Crystal & Method & Valence band offset E$_{v}$(CaGa$_{2}$As$_{2}$) − E$_{v}$(PbTiO$_{3}$) [eV] & Conduction band offset E$_{c}$(CaGa$_{2}$As$_{2}$) − E$_{c}$(PbTiO$_{3}$) [eV] \\
\hline
R$\bar{3}$m CaGa$_{2}$As$_{2}$(10$\bar{1}$4)/P4mm PbTiO$_{3}$(100) heterojunction & r2SCAN+rVV10 with HSE06 band edges & 3.05 & 0.60 \\